## reaction H3PO4 + Ga(OH)2(OGaCl2(H2O))(H2O) → P(O)(OH)2(OGaCl2(H2O)) + Ga(OH)3(H2O) in aqueous solution, 1 M undissociated species in pure water, implicit solvent only
ωB97M-V/SMD//B3LYP-D4 results
remark: checked against only a few measurements
reaction free energy at 25 °C: 9.3 kJ/mol
electronic energy of reaction: 10.9 kJ/mol

## aqueous reaction Si(CH3)2(OSiH3)(CH=CH2) + HF → SiF(CH3)2(CH=CH2) + SiH3(OH), 1 M undissociated species in pure water, implicit solvent only
DLPNO-CCSD(T)/CBS//B3LYP-D4 plus ωB97M-V/SMD solvation results
remark: checked against only a few measurements; the continuum hydrates HF too weakly
reaction free energy at 25 °C: -32.7 kJ/mol

## formation of P(O)(OH)2(OAlCl2(H2O)) and SbH3 from H3PO4 and AlCl2(SbH2)(H2O) in water, 1 M undissociated species in pure water, implicit solvent only
r²SCAN-D4/SMD//B3LYP-D4 results
remark: checked against only a few measurements
reaction free energy at 25 °C: -118.1 kJ/mol

## solution-phase reaction H2O + Sn(OH)3(OSiF3) → SiF3(OH) + Sn(OH)4 (solvent: water), 1 M undissociated species in pure water, implicit solvent only
DLPNO-CCSD(T)/CBS//B3LYP-D4 plus ωB97M-V/SMD solvation results
remark: checked against only a few measurements
reaction free energy at 25 °C: 1.5 kJ/mol

## the aqueous reaction SiF3(CH2SiH3) + H3PO4 → SiH3(CH3) + SiF3(OP(O)(OH)2), undissociated molecules at 1 mol/L in pure water, no explicit solvent
DLPNO-CCSD(T)/CBS//B3LYP-D4 plus ωB97M-V/SMD solvation results
remark: checked against only a few measurements
reaction free energy at 25 °C: -61.6 kJ/mol

## solution-phase reaction H3PO4 + Sn(OH)(OSnOH) → P(O)(OH)2(OSnOH) + Sn(OH)2 (solvent: water), 1 M undissociated species in pure water, implicit solvent only
ωB97M-V/C-PCM//B3LYP-D4 results
remark: checked against only a few measurements
reaction free energy at 25 °C: -29.2 kJ/mol

## solution-phase reaction NH2OH + GeH3(GeH3) → GeH2(GeH3)(ONH2) + H2 (solvent: water), 1 M undissociated species in pure water, implicit solvent only
LC-ωPBE-D3(BJ)/SMD//B3LYP-D4 results
remark: checked against only a few measurements
reaction free energy at 25 °C: 15.4 kJ/mol

## solution-phase reaction H2O + GeF2(OH)(OSiH3) → SiH3(OH) + GeF2(OH)2 (solvent: water), 1 M undissociated species in pure water, implicit solvent only
LC-ωPBE-D3(BJ)/SMD//B3LYP-D4 results
remark: checked against only a few measurements
reaction free energy at 25 °C: -4.9 kJ/mol

## solution-phase reaction HBr + Cd(OH)(SH)(H2O)2 → H2S + CdBr(OH)(H2O)2 (solvent: water), 1 M undissociated species in pure water, implicit solvent only
PBE0-D3(BJ)/SMD//B3LYP-D4 results
remark: checked against only a few measurements
reaction free energy at 25 °C: -62.7 kJ/mol

## solution-phase reaction CH3C(O)OOH + Ge(GeH3)(OGeH3)3 → CH3COOH + Ge(OGeH3)4 (solvent: water), 1 M undissociated species in pure water, implicit solvent only
r²SCAN-D4/SMD//B3LYP-D4 results
remark: checked against only a few measurements
reaction free energy at 25 °C: -356.5 kJ/mol

## aqueous reaction HF + C6H8O3Si (SMILES O[Si](O)(O)c1ccccc1) → SiF(OH)3 + C6H6 (SMILES c1ccccc1), 1 M undissociated species in pure water, implicit solvent only
r²SCAN-D4/SMD//B3LYP-D4 results
remark: checked against only a few measurements; the continuum hydrates HF too weakly
reaction free energy at 25 °C: -148.8 kJ/mol

## solution-phase reaction HOCl + Ge(SiH3)4 → HCl + Ge(SiH3)3(OSiH3) (solvent: water), 1 M undissociated species in pure water, implicit solvent only
LC-ωPBE-D3(BJ)/SMD//B3LYP-D4 results
remark: checked against only a few measurements
reaction free energy at 25 °C: -310.5 kJ/mol

## solution-phase reaction HF + SiH2(OH)(GeH3) → SiHF(OH)(GeH3) + H2 (solvent: water), 1 M undissociated species in pure water, implicit solvent only
PBE0-D3(BJ)/SMD//B3LYP-D4 results
remark: checked against only a few measurements; the continuum hydrates HF too weakly
reaction free energy at 25 °C: -104.3 kJ/mol

## solution-phase reaction CH3C(O)OOH + SiF(OH)(GeH3)2 → CH3COOH + SiF(OH)(GeH3)(OGeH3) (solvent: water), 1 M undissociated species in pure water, implicit solvent only
PBE0-D3(BJ)/SMD//B3LYP-D4 results
remark: checked against only a few measurements
reaction free energy at 25 °C: -454.7 kJ/mol

## solution-phase reaction H2O + SiF(OH)(GeH3)2 → SiF(OH)2(GeH3) + GeH4 (solvent: water), 1 M undissociated species in pure water, implicit solvent only
LC-ωPBE-D3(BJ)/SMD//B3LYP-D4 results
remark: checked against only a few measurements
reaction free energy at 25 °C: -103.5 kJ/mol

## the aqueous reaction C2H10O3Si3 (SMILES C[Si]1(C)O[SiH2]O[SiH2]O1) + H3PO4 → Si(CH3)2(OP(O)(OH)2)(OSiH2OSiH2OH), undissociated molecules at 1 mol/L in pure water, no explicit solvent
LC-ωPBE-D3(BJ)/SMD//B3LYP-D4 results
remark: checked against only a few measurements
reaction free energy at 25 °C: -1.1 kJ/mol